Simulation summary

orthorhombic tungstic oxide (space group No. 60), Ta-for-W substitution (Ta_W)
functional: r²SCAN with HSE06 band edges
unpaired electrons (charge +2): 1
unpaired electrons (charge +1): 0.00
unpaired electrons (charge -1): 0.00